At the TASK level, PbGe$_2$Si$_5$ in Fmm2 shows a hole mass (harmonic mean over directions) of 0.152 m_e and a median energy of the optical transitions of 4.125 eV.
According to rMS-RPBEl, PdO$_2$F$_2$ in P$\bar{1}$ has a calculated widest gap near the Fermi level of 1.215 eV and a calculated gap between filled and empty levels of 1.215 eV.
According to DFT-PBEsol, a (010) film of AgInTiS3 (about 8 Å thick (on the ordered crystal's own axes), with Tl for the outermost In) has a work function of 4.18 eV.
According to r2SCAN+rVV10, a neutral hafnium self-interstitial in Hf$_5$Ga$_2$N$_3$ in R$\bar{3}$m (supercell of 40 atoms) has a density of states within about 0.4 eV of the Fermi level of 0.355 states/eV per atom.
According to DFT (LDA), the Ta$_2$NbC$_3$(001) surface in Cmcm (film thickness 8.9 Å) has a work function of 3.99 eV.
At the MACE-MPA-0 (machine-learned potential) level, Ge substituting for Bi in BiAlF6 in R-3 (1 in 4) shows a substitution energy of 2.06 eV.
According to vdW-DF3-opt2, NbRuRhAl in P4mm has a density of states within about 0.2 eV of the Fermi level of 0.656 states/eV per atom and a mean Fermi velocity of 4.039 10⁵ m/s.
According to DFT-PBEsol, an isolated sheet of W$_4$MoS$_6$Te$_4$ (remark: doubtful) has an ionization energy of 4.90 eV.
At the DFT-HSE06 level, a barium dopant on a cesium site in Cs$_2$CaF$_4$ in I4/mmm (on 1 of 10 sublattice sites) shows a calculated widest gap near the Fermi level of 7.763 eV and a calculated gap between filled and empty levels of 0.000 eV.
At the DFT-r2SCAN level, the CaPtP(11$\bar{2}$0) surface in P$\bar{6}$m2 (film thickness 4.0 Å) shows a work function of 3.98 eV.
According to r2SCAN+rVV10, a neutral titanium-site vacancy (15-fold site) in Ti$_3$Fe in Cmcm (Fe-rich limit, 24-atom supercell) (remark: doubtful: it includes the strain energy of another functional's geometry) has a formation energy of 2.88 eV.
At the mBEEF level, O substituting for S (site 1 of 2) in TaS2 in R-3m (1 in 16) (remark: doubtful: it includes the strain energy of another functional's geometry) shows a substitution energy of -2.06 eV.